Calculated properties

the fourth transition state in the aqueous cleavage of the Si-O bond of SiF-O at a corner of the prism Si6O9, on the edge between its two triangles, whose other corners bear H (a cluster model of SiO2) by H3PO4 (3 further explicit waters, etchant at 1 mol/L, associative path; at this point: Si-O breaks) was studied in ωB97M-V/SMD//B3LYP-D4 (remark: the vibrations don't confirm a saddle), where its intrinsic atomic orbital partial charge on the central silicon atom equals 1.94 e and its leaving-oxygen IAO charge equals -0.91 e.

The etch step (*N)2(*NH)SiF + HF(g) + NH3(g) → (*N)(*NH)SiF2 + *NH + NH3(g) (HF breaking the Si-N back bond (to *N), with NH3 as the proton's relay) on OH/NH-terminated β-Si3N4(0001) (6.0 OH/nm², 6.0 NH/nm²) (in-plane cell area of 1.50 nm²) was studied in rev-vdW-DF2//r²SCAN+rVV10 (remark: r2SCAN+rVV10 missed its lab check on barriers; a proton is already shared or passed in the adsorbed state; the surface is metastable, as it has a lower form), where its activation energy from the adsorbed state equals 1.12 eV.

a wurtzite Al0.67Sc0.33N(0001) film sandwiched between two Mo(110) electrodes under short-circuit boundary conditions (8 cation planes thick, ordered alloy with zigzag chains of the rarer cation, bcc Mo strained to fit the film, single domain, with Si in place of all the outermost cations at its top interface, polarized toward the top interface) was studied in TASK on r²SCAN+rVV10 geometries (remark: not checked against measurements), where its change in conduction band offset at the top electrode relative to the stoichiometric interface equals 0.72 eV.

Within r²SCAN+rVV10, an isolated MgO(100) slab of 7 cation planes built from the B1 (Fm-3m) phase (bare 3×3 supercell of 79 Å² with 1 Ba substituting for Mg, dopants in the surface cation layer) (remark: not checked against measurements) is found to have a solution energy (taking up rock-salt BaO and giving off rock-salt MgO) of -0.060 eV per Ba and a dopant-induced shift in the vacuum-level step ΔE_vac (dopant side minus far side) of -1.38 eV.

Gallium on the nitrogen site in hafnium nitride (HfN) (Fm-3m) was studied in PBEsol on r²SCAN geometries (remark: not checked against measurements), where its Ga impurity formation energy, referenced to bulk Ga and N2 equals 6.91 eV.

A Zn atom (with a share of the trapped electrons; neighbours O at 2.00, 2.11 and 2.12 Å; nearest metal Zn at 2.53 Å; 1.54 Å from the defect) at an O vacancy with one H 3.5 Å away (charge -1; as H on metal; the missing O was bonded to 3 In and 1 Zn; the metals nearest to the vacant site are Zn at 1.5 Å, Zn at 1.7 Å, Zn at 1.8 Å, Zn at 2.4 Å and Zn at 3.2 Å) in InGaZnO4 in the amorphous state was studied in DFT (r2SCAN) (remark: not checked against measurements; a learned potential made the glass; metals trap two of the electrons, and in HSE06 such forms are almost never as stable as charge +1; includes a lasting rearrangement of the glass; without the cell's charged background, about 0.2 eV higher per unit of positive charge; with the core hole its sign may differ), where its initial-state Zn 1s core-level shift (CLS) from the mean Zn binding energy in the defect-free film equals 0.89 eV and its initial-state contribution to the Zn 1s binding energy shift, referenced to the same atom with no defect present equals 0.74 eV.

Within r²SCAN ΔSCF on r²SCAN+rVV10 geometries, a C atom (in CO; bonded to O, and to 3 Rh of the surface; one of 2 alike) of the adsorbed product of the step Co(C5H5)(CO)* → Co(C5H5)* + CO* (earlier: CoCp(CO)2 dissociates at its bond to CO) on clean Rh(111) (1.01 nm⁻² coverage) (remark: not checked against measurements; may be in another magnetic state; the product may have lower forms) is found to have a C 1s CLS (ref. C bonded to O and Co in gaseous Co(C5H5)(CO)2, work function of the adsorbate-free surface added) of -2.43 eV, an initial-state part of the C 1s shift (relative to C bonded to O and Co in gaseous CoCp(CO)2, after adding the adsorbate-free surface's work function) of 0.59 eV and a final-state (screening) part of the C 1s shift (relative to C bonded to O and Co in gaseous CoCp(CO)2, after adding the adsorbate-free surface's work function) of -3.02 eV.

The vacancy–silver complex (V_Zn–Ag_Zn) in wurtzite zinc oxide (P6_3mc) (charge 0, spin 1/2, about Cs symmetry, nucleus: Zn with 4 O at 1.96 to 1.98 Å, 4.39 Å from the atom with the most spin, mean of 2 alike) was studied in PBEsol on HSE06 geometries (remark: not a gapped ground state in this method; the sign means little, as η is near 1), where its ⁶⁷Zn quadrupolar coupling constant CQ equals -2.27 MHz.